Computed values

When the titanium molybdenum sulfide Ti₁₅MoS₃₂ (R-3m) is calculated with r2SCANh, the calculated bandgap energy is 0.3 eV. We ran DFT-HSE06 on CsCuHfTe3 (P21/m) and found that its calculated bandgap energy is 0.6 eV. When ilmenite sodium antimonate (NSP calculation) is calculated with DFT-r2SCAN, the calculated bandgap energy is 3.6 eV. Experimentally, NaSbO3 (ilmenite, R-3) has a band gap of 3.6 eV. When the strontium lead magnesium oxide Sr₃Pb₂MgO₈ (Pm) is calculated with DFT-r2SCAN, the calculated bandgap energy is 1.7 eV. When Ga4GeSb2Te (I-4) is calculated with G0W0 with spin-orbit coupling, the calculated bandgap energy is 0.7 eV. We ran DFT-r2SCAN on CuBC4N4 (F-43m) and found that its calculated bandgap energy is 3.5 eV. We ran DFT-HSE06 on Ba8Ta7MoO16N8 (P4mm) and found that its calculated bandgap energy is 2.0 eV. When COF₂ (P-42₁m) is calculated with DFT-HSE06, the calculated bandgap energy is 8.7 eV.